DFT results

| formula | case | theory | mean bond length from Ni to the ligand's phosphoryl O [Å] | mean bond length from Ni to water [Å] | number of hydrogen bonds donated to the outer waters | number of hydrogen bonds accepted from the outer waters |
|---|---|---|---|---|---|---|
| [Ni(H2PO4)3(H2O)3]- in aqueous media | octahedral, triplet, ligand bound by 3 phosphoryl O, protonated at phosphoryl O ×6; ligand, in any protonation state: phosphate | B3LYP-D4/C-PCM with 12 explicit outer waters | 2.075 | 2.117 | 6 | 9 |